Computed values

When the (0001) surface of Ni2In3 (space group P-3m1) (5.4 Å film) is calculated with PBE, the surface energy is 0.91 J m-2.